{"formula": "aluminum substituting for indium near the interface of amorphous HfO₂ on amorphous In₂O₃", "case": "d_int = 3.0 Å (in a-In₂O₃, from interface #1)", "xc": "DFT (r2SCAN)", "remark": "one site in one model; one charge is only metastable; the glass itself may hold the carrier; the same calculation in HSE06 missed its lab check", "Et − Ev (+2/+1), a-In₂O₃ [eV]": 1.14}